Fr3AtI2Br3Cl3 [Cm] was studied in PBEsol (remark: doubtful), where its directional harmonic mean hole mass ⟨1/mh*⟩⁻¹ equals 1.340 m₀.

In2NaKI4 [P2/m] was studied in PBEsol, where its directional harmonic mean hole mass ⟨1/mh*⟩⁻¹ equals 0.762 m₀, its arithmetic mean of the Voigt and Reuss shear moduli equals 6.53 GPa, its E_Hill equals 17.25 GPa, its VRH Poisson's ratio equals 0.320, its isotropic aggregate VP equals 2.416 km/s and its transverse sound velocity vt of the polycrystalline aggregate equals 1.243 km/s.

Within LDA, Al4Ga4P3As4Sb [Pm] is found to have a directional harmonic mean hole mass ⟨1/mh*⟩⁻¹ of 0.210 m₀.

Within r2SCAN, PbAg2Br4 [C2/m] (remark: doubtful: it relaxed to a cell whose proportions differ from the given one's by over 8%) is found to have a directional harmonic mean hole mass ⟨1/mh*⟩⁻¹ of 1.462 m₀, an arithmetic mean of the Voigt and Reuss shear moduli of 5.63 GPa, an E_Hill of 15.60 GPa, a VRH Poisson's ratio of 0.385 and an isotropic aggregate VP of 2.326 km/s.

Within LDA, CdLiRbS2 [P3m1] is found to have a directional harmonic mean hole mass ⟨1/mh*⟩⁻¹ of 0.586 m₀.

Ti2SnO6 [Ima2] was studied in r2SCAN (remark: doubtful), where its directional harmonic mean hole mass ⟨1/mh*⟩⁻¹ equals 4.914 m₀.

Within r2SCAN+D3(BJ), TeSeO4 [Pmc2_1] (remark: doubtful) is found to have a directional harmonic mean hole mass ⟨1/mh*⟩⁻¹ of 3.603 m₀.

Within PBEsol, Zn2CdMgO4 [R3m] is found to have a directional harmonic mean hole mass ⟨1/mh*⟩⁻¹ of 0.447 m₀, an arithmetic mean of the Voigt and Reuss shear moduli of 30.68 GPa, an E_Hill of 85.03 GPa, an elastic constant C11 of 169.4 GPa and an elastic constant C12 of 99.32 GPa.